Computed values

harmonic transition-state theory on r²SCAN+rVV10//rev-vdW-DF2 run on reaction Ru(EtCp)(dmpd)* → Ru(cyclo[C(CHCH3)CHCHCHCH])(dmpd)* + H* on Ru(10-11), dmpd: 2,4-dimethylpentadienyl (remark: the same calculation in rev-vdW-DF2 missed its lab check on barriers; close to its periodic image, so may depend on the cell's size) finished: common logarithm of the rate constant of the back reaction in s⁻¹ per site, at 300 °C and unit coverages = -19.2
harmonic transition-state theory on r²SCAN+rVV10//rev-vdW-DF2 run on H2O* + Cl* → HCl* + OH* step on the (110) surface of NiAl with mixed Al/Ni termination (remark: the same calculation in rev-vdW-DF2 missed its lab check on barriers) finished: common logarithm of the rate constant of the back reaction in s⁻¹ per site, at 300 °C and unit coverages = 11.3
harmonic transition-state theory on RPBE//rev-vdW-DF2 run on transfer of one H atom from adsorbed cyclo[CH2CH2CH2CH2CHCH] to the surface, giving cyclo[CH2CH2CH2CHCHCH]*, on the aluminum-terminated (110) facet of Al3Ti (remark: a lower minimum than the products' lies just after the saddle) finished: common logarithm of the rate constant of the back reaction in s⁻¹ per site, at 300 °C and unit coverages = 5.2
harmonic transition-state theory on rev-vdW-DF2 run on decomposition of P2* to 2 P* on Si-terminated Mo3Si(110) (remark: this method missed its lab check on barriers) finished: common logarithm of the rate constant of the back reaction in s⁻¹ per site, at 300 °C and unit coverages = 7.9
harmonic transition-state theory on r²SCAN+rVV10//rev-vdW-DF2 run on Al(N(CH3)2)2 + CoCl2 → Al(N(CH3)2)2Cl + CoCl (all species adsorbed, CoAl(110), Al/Co termination) (remark: the same calculation in rev-vdW-DF2 missed its lab check on barriers; the energy of spin polarization is rev-vdW-DF2's; the program warned about an electronic state; may be too high, as its change with spin is borrowed; the slab's lower magnetic state isn't used) finished: common logarithm of the rate constant of the back reaction in s⁻¹ per site, at 300 °C and unit coverages = 5.1
harmonic transition-state theory on r²SCAN+rVV10//rev-vdW-DF2 run on the reaction N2* → 2 N* on Si-terminated TaSi2(10-12) (remark: the same calculation in rev-vdW-DF2 missed its lab check on barriers; the surface itself rearranges) finished: common logarithm of the rate constant of the back reaction in s⁻¹ per site, at 300 °C and unit coverages = -18.0
harmonic transition-state theory on RPBE//rev-vdW-DF2 run on reaction Mo((CH3)3CNH)N* → Mo((CH3)3CN)N* + H* on Mo/N-terminated β-Mo2N(001) (remark: the program warned about an electronic state) finished: common logarithm of the rate constant of the back reaction in s⁻¹ per site, at 300 °C and unit coverages = 2.7
harmonic transition-state theory on rev-vdW-DF2 run on surface reaction Mo(PF2)2(PF3)_ads → Mo(PF2)(PF3)_ads + PF2_ads over Mo(110) (remark: this method missed its lab check on barriers; further bonds break past the saddle) finished: common logarithm of the rate constant of the back reaction in s⁻¹ per site, at 300 °C and unit coverages = 6.3
harmonic transition-state theory on RPBE//rev-vdW-DF2 run on SiFI2* → SiI2* + F* on C49 TiSi2(021) (Si-terminated, a < c < b setting) (remark: an adsorbate has partly split; the surface itself rearranges; only an estimate, as no saddle converged) finished: common logarithm of the rate constant of the back reaction in s⁻¹ per site, at 300 °C and unit coverages = 5.4
harmonic transition-state theory on RPBE//rev-vdW-DF2 run on SiCl4* → SiCl3* + Cl* on the Si-terminated tetragonal MoSi2(112) surface finished: common logarithm of the rate constant of the back reaction in s⁻¹ per site, at 300 °C and unit coverages = -9.3, log10 of the fraction of gas-phase collisions with the surface that lead to reaction at 300 °C = -15.4
harmonic transition-state theory on r²SCAN+rVV10//rev-vdW-DF2 run on the reaction CNH2* → CNH* + H* on Sc/Si-terminated ScSi(010) (axes c < a < b) (remark: the same calculation in rev-vdW-DF2 missed its lab check on barriers) finished: common logarithm of the rate constant of the back reaction in s⁻¹ per site, at 300 °C and unit coverages = -1.5
harmonic transition-state theory on optB88-vdW//rev-vdW-DF2 run on elementary step CNH2* → NH2* + C* on NiSi(111) with mixed Ni/Si termination (remark: the same calculation in rev-vdW-DF2 missed its lab check on barriers; the surface itself rearranges) finished: common logarithm of the rate constant of the back reaction in s⁻¹ per site, at 300 °C and unit coverages = 1.0